DFT results

With r2SCAN+rVV10, we obtain for hexagonal molybdenum ditelluride (0001) covered by orthorhombic germanium monosulfide (100) a work of separation of 0.343 J/m², a shortest distance across of 3.57 Å and an interface dipole of 0.0775 eV.